DFT results

## LuYLa₂O₆ [P3m1]
PBE results
ΔEf: -3.44 eV/atom

## VSnS2Se2 [Pm], sheet, 2 layers
PBE+D3(BJ) results
D(E) averaged from about 0.2 eV below to about 0.2 eV above EF: 0.466 states/eV per atom
spin polarization near EF: 53.43 %
largest atomic spin magnetic moment: 0.879 μB

## ordered Hf₀.₅Zr₀.₅SiO₄ [I4̄m2], Al replacing Si (site 1 of 2), 1 in 6
r2SCAN results
M_tot per cell: 0.914 μB
largest atomic spin magnetic moment: 0.105 μB

## TiGeSb(100) [P4/nmm], 9.2 Å film
PBEsol results
vacuum work function: 4.30 eV